DFT-r2SCAN gives vacancy-mediated migration of iron in ditantalum carbide (Ta2C) (P-3m1) (on Ta's site, paired with a vacancy of Ta) a magnetic moment of Fe at the transition state of 2.62 Bohr magnetons, a relaxation volume ΔV_rel at the transition state of -7.5 Å3, a shortest Fe-C interatomic distance at the saddle point of 2.11 Å and a shortest Fe-Ta interatomic distance at the saddle point of 2.68 Å. RPBE on r2SCAN geometries predicts that Fe on W's site in WN (Pm-3m) has a Fe site moment, m(Fe) of 2.40 Bohr magnetons.